Computed values

When Ag₂Mn₂TaS₆ (#12) is calculated with DFT (r2SCAN), the bulk resistivity times mean free path along the axis where the product is largest is 264 ×10⁻¹⁶ Ω m². When La5Rh2Sn (I4/mcm) is calculated with DFT (r2SCAN), the bulk resistivity times mean free path along the axis where the product is largest is 45.8 ×10⁻¹⁶ Ω m² and the spin polarisation of the current is 1 %. When Rb₃Na₂US₆ (#12) is calculated with r2SCAN+rVV10, the bulk resistivity times mean free path along the axis where the product is largest is 92.3 ×10⁻¹⁶ Ω m² and the spin polarisation of the current is -100 %. When Ta₆MoFe₅ (#65) is calculated with DFT (r2SCAN), the bulk resistivity times mean free path along the axis where the product is largest is 17.1 ×10⁻¹⁶ Ω m² and the spin polarisation of the current is 21 %.